We ran r2SCAN+rVV10 on the reaction P-O + H2S → P-SH + H-O of one molecule with one P-O bond in phosphosilicate glass (P/Si molar ratio 0.125, simulated as Si$_{32}$P$_{4}$O$_{74}$) (for cleavage of one typical 1.56 Å bond between the P under attack (bound to 4 O) and the departing O (bound to 1 P and 1 Si, bond angle 153°)) (remark: this method missed its lab check on reaction energies; the glass is a bond-switching model) and found that its ΔG$_{r}$ (T = 25 °C, p$_{i}$ = 1 bar for every gas) is 1.40 eV, its ΔG$_{r}$ (T = 400 °C, p$_{i}$ = 1 bar for every gas) is 2.05 eV and its ΔG$_{r}$ (T = 900 °C, p$_{i}$ = 1 bar for every gas) is 2.88 eV.